Simulation summary

Compound & Symmetry & Method & Remark & E$_{form}$ [eV per atom] \\
\hline
AgCuSn & R3m & PET-MAD-S 1.6 (machine-learned potential) & - & 0.2 \\
PdNiSn2 & P-3m1 & DFT (r2SCAN) & - & -0.3 \\
LuTi$_{3}$N$_{4}$ & Pm$\bar{3}$m & PW91 & doubtful: it includes the strain energy of another functional's geometry & -1.9 \\
BeZnS$_{2}$ & P$\bar{4}$m2 & SCAN & - & -1.1 \\